{"formula": "tetragonal CaPb4S5", "sg": "I4/m, #87", "xc": "TM", "volume [Å³/atom]": 25.6}